Simulation summary

With HSE06, we obtain for ilmenite-type ZnSiO3 (R-3) (+2.4% uniaxial strain along [0001]) a computed lowest direct bandgap of 5.826 eV, an energy difference ΔE with respect to the unstrained lattice of 4.342 meV/atom and a σ_uniaxial (tensile > 0) of 6.526 GPa.
With MN12-SX, we obtain for NiCeGe (No. 194) a computed lowest direct bandgap of 0.283 eV.
Calculations on alpha-quartz GeO2 (P3121) (-2% uniaxial strain along [0001]) with HSE06 yield a computed lowest direct bandgap of 5.647 eV. Experimentally, unstrained GeO2 (hexagonal, quartz type, P3121) has a band gap of 6.6 eV.
Calculations on GeSb4S7 (P-3m1) (+0.75% biaxial strain in the (0001) plane) with r2SCAN0 yield a computed lowest direct bandgap of 1.541 eV.
With PBEsol, we obtain for Sr₃Al₃Ge₂NbO₁₄ (No. 150) a computed lowest direct bandgap of 3.938 eV.
With LDA, we obtain for Nb₂SbO₇F (No. 65) a computed lowest direct bandgap of 1.876 eV.
With HSE06+D3(BJ), we obtain for C₆H₂₁AlN₃P (No. 9) a computed lowest direct bandgap of 5.848 eV.
With HSE06, we obtain for ScCaRaPO₆ (No. 216) (keeping the RaCaScSbO₆ lattice) a computed lowest direct bandgap of 4.491 eV.
With HSE06+D3(BJ), we obtain for pseudocubic Si₃P₄ (No. 215) a computed lowest direct bandgap of 1.123 eV.
Calculations on SnGa₂GeO₇ (No. 8) (keeping the In₂SnGeO₇ lattice) with r2SCANh yield a computed lowest direct bandgap of 2.540 eV.
Calculations on ZnCd₂S₂Se (No. 156) (P = 4.5 GPa) with PBEsol yield a computed lowest direct bandgap of 0.658 eV.
Calculations on Sn₂TiS₄Se₂ (No. 12) (keeping the ZrSn₂S₄Se₂ lattice) with HSE06 yield a computed lowest direct bandgap of 0.980 eV.
Calculations on AlFeNaH₆ (No. 149) (under biaxial strain of +1.5% in the (0001) plane, other dimensions fixed) with GLLB-SC yield a computed lowest direct bandgap of 2.842 eV.
With HSE06, we obtain for Pb₃Sn₂S₂Se₃ (No. 160) a computed lowest direct bandgap of 0.350 eV.
With PBEsol, we obtain for CsScS2 (P63/mmc) (on the lattice of CsTmS2) a computed lowest direct bandgap of 2.298 eV.
With GW (G0W0 from r2SCAN), we obtain for AlGaPAs (No. 25) (biaxial ε_∥ = +0.75%, (100) plane) a computed lowest direct bandgap of 2.258 eV.